DFT results

[optB88-vdW//rev-vdW-DF2] the reaction Al(CH3)2* + CuI* → Al(CH3)2I* + Cu* on Al/Cu-terminated θ-CuAl2(101) (remark: the same calculation in rev-vdW-DF2 missed its lab check): transition-state energy relative to the separately adsorbed reactants = 0.21 eV
[LAK on r²SCAN geometries] a-In–Ga–Zn–O with cation ratio In:Ga:Zn = 4:2:3, O atom (bonded to 3 In and 1 Zn; to 3 In without the defect; 3.87 Å from the defect) at interstitial H (charge -1; as H on metal; nearest metals Zn at 1.6 Å, In at 2.0 Å, Zn at 2.7 Å, Zn at 2.8 Å and Zn at 3.1 Å) (remark: such values missed their lab check; a learned potential made the glass; usually not the lowest form at this charge; includes a lasting rearrangement of the glass): C_Q(¹⁷O) = 3.66 MHz
[PBEsol] polar orthorhombic (Pca21) Hf0.5Zr0.5O2 with Y on 6.25% of the cation sites and W on 3.12% of the cation sites, zero stress, single Zr15Hf14Y2WO64 SQS, homogeneous polarization switching via the tetragonal phase (remark: the same calculation in r2SCAN+rVV10 missed its lab check; real films switch at far lower fields): intrinsic Ec from the steepest slope of the path (forward) = 11.9 MV/cm, intrinsic Ec from the steepest slope of the path (backward) = 11.0 MV/cm
[LAK on r²SCAN geometries] a-In–Ga–Zn–O with cation ratio In:Ga:Zn = 2:1:2, O atom (bonded to 1 In, 1 Ga and 1 Zn at 1.83 to 2.10 Å), non-defective cell, melt-quench realization 7 (remark: such values missed their lab check; a learned potential made the glass): C_Q(¹⁷O) = 5.00 MHz
[HSE06] silicon-I, Cl on a lattice site (ClSi), charge 0, spin 1/2, about C1 symmetry, nucleus: Si with 3 Si at 2.31 to 2.32 Å, with the most spin (remark: may be spin-contaminated; the isotropic part lacks core polarization): isotropic HFCC of ²⁹Si = -221 MHz, anisotropic part b of the silicon-29 hyperfine interaction (where A∥ = a + 2b) = -57.4 MHz
[HSE06 on r²SCAN geometries] a-In–Ga–Zn–O with cation ratio In:Ga:Zn = 1:4:1, O atom (neighbours Ga at 1.88 Å (which has 4 O), Ga at 1.93 Å (4 O), In at 2.31 Å (6 O); 2.22 Å from the defect) at an O vacancy (charge +2; the missing O was bonded to 1 Ga and 2 Zn; nearest metals Ga at 2.2 Å, Zn at 2.4 Å, Zn at 2.6 Å, Ga at 3.2 Å and Ga at 3.5 Å) (remark: such values missed their lab check; a learned potential made the glass; includes a lasting rearrangement of the glass): C_Q(¹⁷O) = -5.37 MHz, quadrupolar asymmetry parameter ηQ = 0.83
[harmonic transition-state theory on r²SCAN+rVV10//rev-vdW-DF2] *PF2O → *PFO + *F over Rh(100) (remark: the same calculation in rev-vdW-DF2 missed its lab check on barriers): log10 of the forward rate constant in s⁻¹ at 200 °C = 2.6, log10 of the forward rate constant in s⁻¹ at 300 °C = 4.4, log10 of the forward rate constant in s⁻¹ at 400 °C = 5.7, log10 of the reverse rate constant in s⁻¹ at 300 °C, per site at unit coverages = 4.1
[r²SCAN+rVV10] amorphous SiO2 surface with an OH density of 4.1 nm⁻², reaction O-H* + O-POCl2* → (O)2POCl* + HCl (later ligand exchange; following O-H* + POCl3 → O-POCl2* + HCl; the grafted P is bonded to one O of the surface), 1.45 nm² supercell (remark: one patch of a glass that a learned potential made): QTAIM (Bader) charge of the reacting P atom at the transition state = 3.29 e, QTAIM (Bader) charge of the reacting Cl atom at the transition state = -0.54 e
[r²SCAN on r²SCAN+rVV10 geometries] monoclinic HfO2(-111) hydroxylated to 2.3 bridged and 2.3 terminal OH groups/nm², surface Hf atom (bonded to 6 O, and to Cl of the adsorbate; 1.9 Å below the adsorbate-free surface's top heavy atom; one of 3 alike) beside reacted GeCl4 (split into Cl3Ge (on Hf and O) and Cl (on Hf)), θ = 0.76 nm⁻² (remark: other products may be lower): Bader effective charge of hafnium in the ground state = 2.60 e, atoms-in-molecules (AIM) charge on Hf with the core vacancy present and its charge counted = 2.73 e
[B3LYP-D4/C-PCM] the first transition state in the aqueous cleavage of the Sc-O bond of Sc(OH)2(H2O)-OSi(OH)3 (a cluster model of a silicate of Sc) by H3PO4, 3 further explicit waters, etchant at 1 mol/L, a path on which the metal first binds the new group; at this point: Sc-O forms: Sc-O bond distance (bond to the leaving group) = 1.932 angstrom, modulus of the imaginary frequency ωi = 103 cm⁻¹, bond-forming Sc–O distance = 2.851 angstrom, angle θ between the incipient bond and the bond to the leaving group (LG) = 91 °
[PW6B95-D3(BJ)//ωB97X-D3(BJ)] the product complex of the gas-phase ligand exchange Ta((CH3)3CN)(N(CH3)2)3 + SiH2Cl2 → Ta((CH3)3CN)(N(CH3)2)2Cl + SiH2ClN(CH3)2, singlet (remark: not checked against measurements): ΔH_298 with respect to the isolated reactants = -139.6 kJ/mol
[r²SCAN+rVV10] a single Ir adatom at a close-packed step of Au(100) (remark: this method missed its lab check on barriers; the adatom is metastable, as it's lower once it enters or rearranges the surface; it may sink or react before it hops; functionals disagree on its spin): upper-terrace diffusion barrier (hopping) = 1.340 eV, step-down diffusion barrier via the hopping mechanism, relative to the upper-edge site = 1.597 eV, additional step-edge barrier for hopping down, taken as descent saddle energy minus terrace saddle energy = 0.191 eV, step-descent barrier by exchange, from the upper step edge = 0.154 eV, Schwoebel barrier for exchange at the step edge (descent saddle less terrace saddle) = -1.253 eV
[LAK + Landauer transport] S at a (20-21)[1-210] STGB in hcp Ru, dopant on Ru site, 4.18 dopant atoms/nm² (remark: the same calculation in r2SCAN missed its lab check on pure metals' clean boundaries; may not be converged): ΔRA relative to the clean boundary = 0.237 fΩ m², specific resistance = 0.704 fΩ m², mean electron reflectance = 51.4 %, Landauer conductance divided by cross-sectional area = 0.7305 ×10¹⁵ S/m²
[ωB97X-D3(BJ)] InClF2···BCl2F product complex formed by gas-phase ligand exchange between InF3 and BCl3, total electron spin 0: indium–fluorine distance for the bond that the reaction cleaves = 2.14 angstrom, In-F Mayer bond order (bond broken by the reaction) = 0.33, boron–chlorine distance for the bond that the reaction cleaves = 4.25 angstrom, B-Cl Mayer bond order (bond broken by the reaction) = 0.00, distance between the In and Cl atoms that become bonded in the reaction = 2.25 angstrom, MBO of the In–Cl bond that forms in the reaction = 1.15
[DD-r²SCAN + one-dimensional multiphonon theory with HSE06 coupling] wurtzite GaN [P63mc], Be on Ga's site next to a vacancy of Ga, net spin 3 μB at charge -1 and 2 μB at charge -2, in a metastable form at charge -2 (remark: the spin is unsure; the carrier changes its orbital on the way; from an extrapolated curve; other routes probably dominate; such values missed their lab check badly, and real capture can be far faster): hole-capture cross section of the -2 charge state at room temperature, direct multiphonon process = 1.8e-22 cm²
[rev-vdW-DF2] bare Re(0001) surface, ordered monolayer of the phosphonic acid C6H7O3P (R-PO(OH)2 → RPO3H* + ½ H2, R = phenyl), Γ = 3.81 molecules nm⁻², 2/cell (remark: this kind of calculation missed its lab check): d_SAM (top uncoated-surface atom to top adsorbate atom, excl. H) = 7.3 angstrom